Calculated properties

Al2FeGe (P2_1/m, no. 11) by r²SCAN → mass per unit volume 5.28 g/cm^3, decomposition energy ΔEd (compound minus competing phases) 95 meV atom⁻¹, crystal binding energy relative to isolated atoms 4.03 eV/atom, DOS at the Fermi level 0.25 per eV per atom
germanium disulphide (F222, no. 22) by HSE → net magnetization 0.00 μB per atom
BaZr3O4N2 (C2/m) by HSE → calculated energy gap 3.67 eV
BaCu4O5 (I4/mmm) by r²SCAN → mean atomic volume 14.3 Å^3/atom
CoMnGe2 (C2/m, no. 12) by r²SCAN → net magnetization 0.00 μB per atom
Li3PdTe2 (Immm) by r²SCAN → heat of formation -0.79 eV/atom
CuCd3Os4O14 (C2) by r2SCAN+U → K0 187 GPa
BiZnCd2Sb (R3m, no. 160) by r2SCAN+D4 → mass per unit volume 6.80 g/cm^3, decomposition energy ΔEd (compound minus competing phases) 72 meV atom⁻¹, DOS at the Fermi level 0.15 per eV per atom
MoZnBa2O6 (R-3m, no. 166) by r²SCAN → electronic part of the relative permittivity at the r²SCAN level 4.89
RuFe (P-6m2, no. 187) by r²SCAN → largest local moment 2.90 Bohr magnetons, magnetization 0.00 T, magnitude of the spin polarization at the Fermi level 0.00 %, magnetic energy difference ΔE = E_other − EFM (lowest-energy other order) -267 meV per magnetic atom
HfMoRu (P-3m1) by r²SCAN → calculated energy gap 0.00 eV
SnHg2Cu2O5 (P-1, no. 2) by r2SCAN+U+rVV10 → net magnetization 0.00 μB per atom
Cd4TeSe3 (Cm) by r2SCAN+rVV10 → mean atomic volume 29.8 Å^3/atom
PbBi2MgO8 (P-421m) by r²SCAN → modulus of elasticity in shear 64 GPa, elastic modulus 166 GPa
SnCF8 (P2_1/c, no. 14) by r2SCAN+rVV10 → calculated energy gap 4.03 eV
dibismuth triselenide (R-3c, no. 167) by G0W0 from r2SCAN (with r2SCAN's spin-orbit coupling added) → calculated G0W0+SOC direct band gap 0.71 eV, calculated energy difference between the lowest direct and fundamental quasiparticle gaps (G₀W₀ including spin–orbit coupling) 0.07 eV